## monoclinic Ga₂O₃, Pd on the Ga site (PdGa), net charge +1, at the Ga lattice position having 6 O atoms 1.94 to 2.07 Å away
r2SCAN meta-GGA results
remark: such values missed their lab check, which had only other elements
initial-state Ga 2p binding-energy shift from the perfect crystal (mean over 4 atoms 3.1 Å from the defect's centre): 0.43 eV
initial-state Ga 2p binding-energy shift from the perfect crystal (one atom 3.3 Å from the defect's centre): 0.40 eV
initial-state Ga 2p binding-energy shift from the perfect crystal (mean over 2 atoms 3.4 Å from the defect's centre, the lower in value of 2 sorts there): 0.36 eV
initial-state Ga 2p binding-energy shift from the perfect crystal (one atom 3.4 Å from the defect's centre, the higher in value of 2 sorts there): 0.43 eV

## cubic GaSb, O on the Sb site (OSb), q = +1
r2SCAN meta-GGA results
remark: such values missed their lab check, which had only other elements; one k-point can split like atoms by about 0.3 eV
initial-state Ga 2p binding-energy shift from the perfect crystal (mean over 3 atoms 2.0 Å from the defect's centre): 0.79 eV
initial-state Sb 3d binding-energy shift from the perfect crystal (mean over 3 atoms 3.8 Å from the defect's centre): 0.14 eV
initial-state Ga 2p binding-energy shift from the perfect crystal (one atom 3.9 Å from the defect's centre): 0.77 eV
initial-state Sb 3d binding-energy shift from the perfect crystal (mean over 6 atoms 4.2 Å from the defect's centre): 0.20 eV
initial-state Ga 2p binding-energy shift from the perfect crystal (mean over 2 atoms 4.6 Å from the defect's centre): 0.05 eV
initial-state Sb 3d binding-energy shift from the perfect crystal (mean over 3 atoms 5.0 Å from the defect's centre): 0.27 eV